Relaxed structures from a DFT study of Ni at the (20-21)[1-210] symmetric tilt grain boundary in hcp Ru

They can include metastable forms and reference structures, such as a clean host or a free molecule. Learned potentials proposed many of the starting structures, and made any amorphous part.

A bicrystal and its third vector (NiRu131), relaxed in r2SCAN:
132
Lattice="8.1123 0 0 -4.0562 8.8405 -0.007 0 -0.0199 25.0455" pbc="T T T"
Ru 1.351 1.645 0.001
Ru 4.055 1.644 -0.003
Ru 6.759 1.645 0.001
Ru -1.353 8.219 0
Ru 1.351 8.219 0
Ru 4.055 8.218 0
Ru -1.353 4.107 1.176
Ru 1.351 4.107 1.176
Ru 4.055 4.107 1.174
Ru -2.706 6.348 1.33
Ru -0.001 6.348 1.33
Ru 2.703 6.348 1.33
Ru 1.351 -0.002 2.202
Ru 4.055 -0.001 2.203
Ru 6.758 -0.002 2.202
Ru -0.001 2.243 2.37
Ru 2.703 2.245 2.372
Ru 5.407 2.245 2.372
Ru -0.001 4.71 3.387
Ru 2.703 4.711 3.387
Ru 5.407 4.711 3.387
Ru -1.353 6.994 3.52
Ru 1.35 6.994 3.52
Ru 4.055 6.992 3.518
Ru -0.001 0.611 4.483
Ru 2.703 0.611 4.484
Ru 5.407 0.611 4.484
Ru 1.353 2.861 4.664
Ru 4.055 2.86 4.66
Ru 6.756 2.861 4.664
Ru -1.353 5.346 5.613
Ru 1.35 5.346 5.613
Ru 4.055 5.344 5.616
Ru -2.704 7.608 5.807
Ru -0.001 7.605 5.808
Ru 2.702 7.608 5.807
Ru 1.35 1.226 6.727
Ru 4.055 1.228 6.73
Ru 6.759 1.226 6.727
Ru -0.001 3.487 6.918
Ru 2.697 3.491 6.932
Ru 5.413 3.491 6.932
Ru -2.706 5.975 7.869
Ru -0.002 5.971 7.87
Ru 2.703 5.975 7.869
Ru 4.055 8.219 8.049
Ru -1.355 8.223 8.054
Ru 1.352 8.223 8.054
Ru -0.002 1.844 9.008
Ru 2.702 1.846 9.021
Ru 5.407 1.846 9.021
Ru -1.35 4.125 9.145
Ru 1.347 4.125 9.145
Ru 4.055 4.121 9.153
Ru -1.351 6.596 10.166
Ru 1.348 6.596 10.166
Ru 4.054 6.597 10.159
Ru 1.352 -0.004 10.331
Ru 4.054 -0.003 10.331
Ru 6.757 -0.004 10.331
Ru 1.331 2.488 11.216
Ru 4.054 2.478 11.206
Ru 6.777 2.488 11.216
Ni -0.002 4.725 11.266
Ru 2.691 4.722 11.346
Ru 5.417 4.722 11.346
Ru -0.002 0.588 12.525
Ru 2.698 0.599 12.522
Ru 5.41 0.599 12.522
Ru -0.002 7.132 12.498
Ru -2.708 7.169 12.517
Ru 2.703 7.169 12.517
Ru -0.002 4.677 13.625
Ru 2.718 4.688 13.687
Ru 5.391 4.688 13.687
Ru 1.351 2.448 13.853
Ru 6.757 2.448 13.853
Ru 4.054 2.451 13.858
Ru -2.701 8.789 14.72
Ru -0.002 8.793 14.713
Ru 2.697 8.789 14.72
Ru -1.346 6.541 14.867
Ru 1.342 6.541 14.867
Ru 4.054 6.546 14.888
Ru -1.35 4.09 15.876
Ru 1.346 4.09 15.876
Ru 4.054 4.086 15.908
Ru -0.002 1.802 16.033
Ru 2.703 1.808 16.039
Ru 5.406 1.808 16.039
Ru -1.353 8.184 16.988
Ru 1.35 8.184 16.988
Ru 4.055 8.184 16.996
Ru -2.702 5.935 17.172
Ru -0.002 5.933 17.169
Ru 2.699 5.935 17.172
Ru -0.002 3.447 18.123
Ru 2.701 3.448 18.126
Ru 5.409 3.448 18.126
Ru 1.351 1.188 18.319
Ru 4.055 1.185 18.319
Ru 6.758 1.188 18.319
Ru -2.704 7.569 19.239
Ru -0.001 7.569 19.238
Ru 2.701 7.569 19.239
Ru -1.353 5.309 19.431
Ru 1.35 5.309 19.431
Ru 4.055 5.309 19.43
Ru 1.349 2.822 20.381
Ru 4.055 2.822 20.38
Ru 6.76 2.822 20.381
Ru -0.001 0.571 20.565
Ru 2.703 0.572 20.565
Ru 5.407 0.572 20.565
Ru -1.353 6.954 21.525
Ru 1.35 6.954 21.525
Ru 4.055 6.954 21.525
Ru -0.001 4.673 21.659
Ru 2.703 4.672 21.658
Ru 5.407 4.672 21.658
Ru -0.001 2.206 22.677
Ru 2.703 2.207 22.676
Ru 5.407 2.207 22.676
Ru -2.705 8.801 22.835
Ru -0.001 8.801 22.835
Ru 2.703 8.801 22.835
Ru -2.705 6.309 23.715
Ru -0.001 6.309 23.715
Ru 2.703 6.309 23.715
Ru -1.354 4.07 23.872
Ru 1.351 4.07 23.872
Ru 4.055 4.07 23.871
